Calculated properties

Formula  System  Theory  Remark  Result
amorphous mixed oxide of indium, gallium and zinc in the atomic proportions 2:3:1  Ga atom (bonded to 4 O at 1.82 to 1.87 Å), defect-free, quenched sample 8  r²SCAN with semicore states  such values missed their lab check; a learned potential made the glass  ⁷¹Ga C_Q 18.6 MHz
HfO2/SiO2 gate stack on Si0.75Ge0.25(001) biaxially strained to Si  O atom (bonded to 2 Si at 1.61 to 1.64 Å with an angle of 158°; 2.2 Å from the defect's centre; at the Si0.75Ge0.25/SiO2 interface at the channel's lower face) at a Si dangling bond (backed by two Ge and one O) with added S (charge -1; 0.9 Å into the amorphous SiO2 from the Si0.75Ge0.25/SiO2 interface at the channel's lower face) in a stack  HSE06 ΔSCF  atoms' shifts narrowly missed their lab check; one small model of the interface; the alloy is an ordered stand-in  O 1s XPS peak shift on the binding-energy scale, measured from the mean position inside the defect-free amorphous SiO2 covering the top of the channel -1.78 eV
monolayer H-MoTe2 on a polar α-In2Se3-type Ga2Te3 monolayer  2×2 on √3×√3 cells, rotated by 30°, the polar layer strained to fit, as the polar layer's dipole switches from away from H-MoTe2 to toward it  HSE06-D3(BJ) on r²SCAN+rVV10 geometries  not checked against measurements  energy change ΔE 2.07 meV/Å²; change in the vacuum-to-vacuum electrostatic potential difference, Δ(φ_above − φ_below) 1.717 V
bare rutile TiO2(110)  ordered monolayer of the carboxylic acid C9H18O2 (R-COOH → RCOO* + H*, R = octyl, H* on a surface anion)  r²SCAN+rVV10 on rev-vdW-DF2 geometries  not checked against measurements; sensitive to the slab's thickness; a small difference, which magnifies errors; at one density or more, not every molecule is bonded to the surface; at one density or more, protons moved, so the layer isn't quite the equation's product  differential reaction energy per molecule from 3.49 to 5.23 molecules/nm² (negative = favorable) -1.4 eV
the gas-phase ligand exchange ZrH2Cl2 + AlH3 → ZrH3Cl + AlH2Cl  -  collision-limit rate theory on ωB97M-V//ωB97X-D3(BJ)  not checked against measurements; no saddle was found, and the real rate may be far lower; the pair may be trapped as a complex  upper-bound log₁₀[k_∞(100 °C)/(cm³ molec⁻¹ s⁻¹)] -16.4; upper-bound log₁₀[k_∞(200 °C)/(cm³ molec⁻¹ s⁻¹)] -14.8; upper-bound log₁₀[k_∞(300 °C)/(cm³ molec⁻¹ s⁻¹)] -13.7; upper-bound log₁₀[k_∞(400 °C)/(cm³ molec⁻¹ s⁻¹)] -12.9
Ga-substituted polar orthorhombic Hf0.25Zr0.75O2 with Ga on 12.5% of cation sites and 3.12% of the O sites vacant to compensate it  stress-free, one quasi-random Zr21Hf7Ga4O62 cell, single domain, axis 1 the long one and 3 along the polarization as counted from fluorite  HSE06  not checked against measurements; the polar phase is strongly distorted  elastic modulus C11 279 GPa; elastic modulus C22 365 GPa; elastic modulus C33 366 GPa; elastic modulus C23 123 GPa; elastic modulus C13 78 GPa; elastic modulus C12 110 GPa
Pca2₁ Hf0.5Zr0.5O2 with 3.12% Y on cation sites and 1.56% H on anion sites  stress-free, one quasi-random Zr16Hf15YO63H cell, uniform polarization reversal through the tetragonal structure  LDA  not checked against measurements  energy barrier to polarisation reversal, ΔE_b 52.5 meV per formula unit; E_reversed − E_initial (dopants fixed in place) 7.8 meV per formula unit; P_s along c (ΔP/2) 54.4 μC/cm2
second TS in the H3O⁺-mediated acidic hydrolysis of the Si-O linkage of Si(OH)F2-OSiH3, a SiO2 cluster, in water  6 further explicit waters, etchant at 1 mol/L, associative path; at this point: H transfer  B3LYP-D4/C-PCM  -  Si–O_LG distance (LG: leaving group) 1.653 Å; magnitude of the unstable-mode frequency 353 cm⁻¹